Computed values

1. Na7O2(PO4) (Ibam, orthorhombic): HSE06 calculated minimum direct energy gap 3.08 eV, calculated electronic band gap E_g with SOC included 2.97 eV
2. Fr2VCl6 (I4/mmm): HSE06 calculated minimum direct energy gap 2.42 eV, calculated electronic band gap E_g with SOC included 2.41 eV
3. CuP4S3Br (Cmce, orthorhombic): HSE06 calculated minimum direct energy gap 2.74 eV, calculated electronic band gap E_g with SOC included 2.65 eV
4. copper neptunium oxide (CuNpO4) (P21/c, monoclinic): HSE06 calculated minimum direct energy gap 3.00 eV
5. C12H12N4O4Zn (P-1, triclinic): HSE06 calculated minimum direct energy gap 4.41 eV, calculated electronic band gap E_g with SOC included 4.30 eV
6. Sr2BN2I (P21/m, monoclinic): HSE06 calculated minimum direct energy gap 3.79 eV, calculated electronic band gap E_g with SOC included 3.64 eV, calculated lowest direct energy gap with spin–orbit effects 3.79 eV
7. CsGeBr2F (Cm, monoclinic): HSE06 calculated minimum direct energy gap 2.60 eV, calculated electronic band gap E_g with SOC included 2.55 eV
8. NaPF6·H2O (Pnna): r²SCAN calculated minimum direct energy gap 7.37 eV
9. Sr2HoSbO6 (P21/c): HSE06 (remark: 4f levels left out) calculated minimum direct energy gap 5.79 eV, calculated electronic band gap E_g with SOC included 5.71 eV, calculated lowest direct energy gap with spin–orbit effects 5.79 eV
10. LaAgO3 (Pbcm): r²SCAN calculated minimum direct energy gap 1.55 eV
11. calcium silver fluoride (Ca3Ag5F12) (P-62m, hexagonal): HSE06 calculated minimum direct energy gap 0.57 eV
12. rubidium calcium mercury bromide (Rb2CaHgBr6) (P21/c, monoclinic): r2SCAN+rVV10 calculated minimum direct energy gap 2.80 eV, calculated electronic band gap E_g with SOC included 2.52 eV